Simulation summary

beta-Si3N4 in P63/m, vacancy of N next to a vacancy of Si, in its lowest form at each charge / r2SCAN (remark: not checked against measurements) / (1-/3-) transition level above the valence band 1.66 eV / d(ET − EV)/dp, -1/-3 level 20 meV/GPa / pressure derivative of the (-1/-3) level depth below the conduction-band minimum -5 meV/GPa
Sc adatom on a freestanding h-BN monolayer / rev-vdW-DF2 (remark: such values missed their lab check) / (2+/1+) double donor level above the valence band -1.46 eV / charge-state transition energy E(+2/+1) on the absolute vacuum scale -7.43 eV / (1+/0) donor level above the valence band 1.70 eV / charge-state transition energy E(+1/0) on the absolute vacuum scale -4.27 eV
Si_Mo in free-standing monolayer 2H-MoS2 / r²SCAN+rVV10 + spin-orbit coupling (remark: such values missed their lab check) / (1-/2-) double acceptor level above the valence band 1.80 eV / (1-/2-) double acceptor level below the conduction band -0.07 eV / charge-state transition energy E(-1/-2) on the absolute vacuum scale -4.32 eV
m-hafnium(IV) oxide, P(O), on the O site with 3 Hf neighbours at a mean 2.08 Å, net spin 0 μB at charge +1 and 1 μB at charge 0 / DD-r²SCAN (remark: it has rearranged away from the named sites; one charge is never the lowest (negative U)) / (1+/0) donor level above the valence band 4.08 eV / donor ionization energy (1+/0) 2.50 eV
F_Se in free-standing monolayer 2H-WSe2 / rev-vdW-DF2 (remark: such values missed their lab check) / (1+/0) donor level above the valence band 0.73 eV / donor ionization energy (1+/0) 0.87 eV / charge-state transition energy E(+1/0) on the absolute vacuum scale -4.58 eV / acceptor ionization energy (0/1-) 1.42 eV / (0/1-) acceptor level below the conduction band 0.18 eV / charge-state transition energy E(0/-1) on the absolute vacuum scale -3.89 eV
AlSb (aluminium antimonide) in No. 216, P(i) / r²SCAN+rVV10 with HSE06 band edges (remark: a lower state may be missing; spin-orbit coupling matters here, and is left out; a charge may not be stable) / (1+/0) donor level above the valence band 0.66 eV / donor ionization energy (1+/0) 1.10 eV / acceptor ionization energy (0/1-) 0.74 eV / (0/1-) acceptor level below the conduction band 1.02 eV
cubic calcium difluoride, O(F), in its lowest form at each charge / DD-r²SCAN (remark: not checked against measurements) / acceptor ionization energy (0/1-) 6.91 eV / d(ET − EV)/dp, 0/-1 level 20 meV/GPa / pressure derivative of the (0/-1) level depth below the conduction-band minimum 51 meV/GPa
bixbyite diindium trioxide, Mn(In), in its lowest form at each charge / DD-r²SCAN (remark: its two charges lie on unlike sites or axes; not checked against measurements) / (1+/0) donor level above the valence band 2.25 eV / d(ET − EV)/dp, +1/0 level 30 meV/GPa / pressure derivative of the (+1/0) level depth below the conduction-band minimum 6 meV/GPa
hexagonal gallium mononitride, Rh(Ga), in its lowest form at each charge / r2SCAN (remark: not checked against measurements) / acceptor ionization energy (0/1-) 1.66 eV / d(ET − EV)/dp, 0/-1 level 12 meV/GPa / pressure derivative of the (0/-1) level depth below the conduction-band minimum 24 meV/GPa
germanium-I, Zn(i) / DD-RSH-CAM (remark: an unsure finite-size correction; a charge may not be stable; a lower state may be missing; spin-orbit coupling matters here, and is left out; this method missed its lab check) / (2+/1+) double donor level above the valence band 0.08 eV / (2+/1+) double donor level below the conduction band 0.63 eV
in-plane V_Te–V_Te complex in freestanding single-layer 2H-MoTe2 / HSE06 (remark: such values missed their lab check) / acceptor ionization energy (0/1-) 0.74 eV / (0/1-) acceptor level below the conduction band 0.83 eV / charge-state transition energy E(0/-1) on the absolute vacuum scale -4.48 eV
Cl substitutional at the S site of freestanding single-layer 1T-SnS2 / dielectric-dependent range-separated hybrid r²SCAN (remark: depends on the cell's size; such values missed their lab check) / acceptor ionization energy (0/1-) 3.12 eV / (0/1-) acceptor level below the conduction band 0.47 eV / charge-state transition energy E(0/-1) on the absolute vacuum scale -4.91 eV
anatase TiO2 in I41/amd, interstitial Cu / DD-RSH-CAM (remark: a lower state may be missing; less sure for a partly filled d or f shell; this method missed its lab check) / (3+/2+) triple donor level above the valence band 0.93 eV / (3+/2+) triple donor level below the conduction band 3.73 eV / (2+/1+) double donor level above the valence band 4.55 eV / (2+/1+) double donor level below the conduction band 0.11 eV
Ge4Se3S in No. 2, As(i), an ordered alloy / DD-RSH-CAM (remark: a lower state may be missing; this method missed its lab check) / (1+/1-) transition level above the valence band 0.28 eV / (1+/1-) transition level below the conduction band 1.13 eV
ZB indium monophosphide, C(i) / DD-RSH-CAM (remark: a lower state may be missing; this method missed its lab check) / (2+/1+) double donor level above the valence band 0.36 eV / (2+/1+) double donor level below the conduction band 1.09 eV / (1+/0) donor level above the valence band 0.91 eV / donor ionization energy (1+/0) 0.54 eV
4H-carborundum, Al(C), in its lowest form at each charge / r2SCAN (remark: the same atoms are lower as another defect; the spin is unsure; not checked against measurements) / (1+/0) donor level above the valence band 1.10 eV / d(ET − EV)/dp, +1/0 level 8 meV/GPa / pressure derivative of the (+1/0) level depth below the conduction-band minimum -6 meV/GPa
elemental silicon-I, Ta(i), net spin 1 μB at charge 0 and 0 μB at charge -1 / DD-r²SCAN / acceptor ionization energy (0/1-) 0.94 eV / (0/1-) acceptor level below the conduction band 0.21 eV; vs experiment: Si (Fd-3m): defect level below the conduction band 0.22 eV (for Ta, acceptor, probably interstitial), defect level below the conduction band 0.22 eV (for Ta, acceptor, interstitial)
bixbyite yttrium sesquioxide, Ti(Y), on the 8a site with 6 O neighbours at a mean 2.28 Å / r²SCAN with HSE06 band edges (remark: less sure for a partly filled d or f shell; the host's gap may be too narrow; this method missed its lab check) / (1+/0) donor level above the valence band 3.98 eV / donor ionization energy (1+/0) 1.67 eV
Cu2O (red copper oxide) in No. 224, Ru(i) / HSE06 (remark: a lower state may be missing; the guest may have taken a host atom's site; spin-orbit coupling matters here, and is left out; less sure for a partly filled d or f shell; this method missed its lab check) / (1+/0) donor level above the valence band 0.99 eV / donor ionization energy (1+/0) 1.04 eV
wurtzite AlN in P63mc, B on Al's site next to Li on Al's site, in its lowest form at each charge / HSE06 (remark: not checked against measurements) / acceptor ionization energy (0/1-) 1.16 eV / d(ET − EV)/dp, 0/-1 level 0 meV/GPa / pressure derivative of the (0/-1) level depth below the conduction-band minimum 44 meV/GPa
Se on Sn's site in free-standing monolayer 1T-SnSe2 / dielectric-dependent range-separated hybrid r²SCAN (remark: one charge is never the lowest in HSE06 (negative U); an unsure charge correction; a charge is only barely stable; such values missed their lab check) / (2+/1+) double donor level above the valence band 0.62 eV / (2+/1+) double donor level below the conduction band 1.74 eV / charge-state transition energy E(+2/+1) on the absolute vacuum scale -6.42 eV
zinc-blende SiGe in F-43m, Rh on Si's site, an ordered alloy, in its lowest form at each charge / HSE06 (remark: the same atoms are lower as another defect; the spin is unsure; not checked against measurements) / acceptor ionization energy (0/1-) 0.78 eV / d(ET − EV)/dp, 0/-1 level -8 meV/GPa / pressure derivative of the (0/-1) level depth below the conduction-band minimum -10 meV/GPa
cubic gallium monoarsenide, Pt(Ga) / HSE06 (remark: spin-orbit coupling matters here, and is left out; less sure for a partly filled d or f shell; a charge may not be stable) / (1-/2-) double acceptor level above the valence band 1.17 eV / (1-/2-) double acceptor level below the conduction band 0.18 eV
alpha-quartz germanium(IV) oxide, Ru(Ge) / DD-RSH-CAM (remark: not converged with the cell's size; less sure for a partly filled d or f shell; the carriers may be the host's own; a charge may not be stable; the host's gap may be too wide) / (3+/2+) triple donor level above the valence band 1.31 eV / (3+/2+) triple donor level below the conduction band 7.36 eV
Zn_Ga in free-standing monolayer GaS / rev-vdW-DF2 (remark: such values missed their lab check) / (1+/0) donor level above the valence band 0.24 eV / donor ionization energy (1+/0) 2.19 eV / charge-state transition energy E(+1/0) on the absolute vacuum scale -6.21 eV / acceptor ionization energy (0/1-) 0.86 eV / (0/1-) acceptor level below the conduction band 1.57 eV / charge-state transition energy E(0/-1) on the absolute vacuum scale -5.58 eV
nitrogen substituting for oxygen in amorphous indium gallium zinc oxide (In:Ga:Zn = 2:1:3), mean over sites / HSE06 (remark: a learned potential made the glass; not checked against measurements, and a related check on crystals missed) / (1+/1-) transition level above the valence band 1.61 eV
Rh atom inserted into amorphous SiO2, mean over cells' lowest sites / r²SCAN+rVV10 on r²SCAN geometries (remark: not checked against measurements; a learned potential made the glass) / (2+/1+) double donor level above the valence band 0.69 eV / (1+/0) donor level above the valence band 3.36 eV / acceptor ionization energy (0/1-) 4.47 eV
Sn substitutional at the Hf site of freestanding single-layer 1T-HfSe2 / dielectric-dependent range-separated hybrid r²SCAN (remark: such values missed their lab check) / acceptor ionization energy (0/1-) 1.35 eV / (0/1-) acceptor level below the conduction band 0.70 eV / charge-state transition energy E(0/-1) on the absolute vacuum scale -5.14 eV / (1-/2-) double acceptor level above the valence band 1.68 eV / (1-/2-) double acceptor level below the conduction band 0.37 eV / charge-state transition energy E(-1/-2) on the absolute vacuum scale -4.81 eV
LiNbO3-type lithium metatantalate, La(Ta) / r²SCAN with HSE06 band edges (remark: less sure for a partly filled d or f shell; an unsure finite-size correction; the host's gap is unsure) / (4+/2+) transition level above the valence band 1.11 eV / (4+/2+) transition level below the conduction band 4.33 eV
quartz (silicon(IV) oxide) in No. 154, Au(i) / G₀W₀@r²SCAN + r²SCAN relaxation energies (remark: a lower state may be missing; spin-orbit coupling matters here, and is left out; less sure for a partly filled d or f shell; the host's gap may be too narrow; not converged with the cell's size; not checked against measurements) / (1+/1-) transition level above the valence band 6.07 eV
monoclinic gallium sesquioxide, Si(Ga), on the 4i site with 4 O neighbours at a mean 1.85 Å / r²SCAN with HSE06 band edges + a hydrogenic model with r²SCAN's band mass (remark: the host's gap may be too narrow; this method missed its lab check) / (1+/0) donor level above the valence band 4.17 eV / donor ionization energy (1+/0) 0.03 eV; vs experiment: Ga2O3 (β, C2/m): defect level below the conduction band 30 meV (for Si, donor, Ga site, temperature-dependent Hall effect), defect level below the conduction band 30 meV (for Si, donor, low donor concentration limit, approximate, temperature-dependent Hall effect)
rhombohedral YOF in R-3m, Si on O's site / r²SCAN with HSE06 band edges (remark: a charge may not be stable; the carriers may be the host's own; the host's gap may be too narrow; the carriers probably lie mostly on the host's atoms) / (2-/3-) triple acceptor level above the valence band 6.44 eV / (2-/3-) triple acceptor level below the conduction band 0.20 eV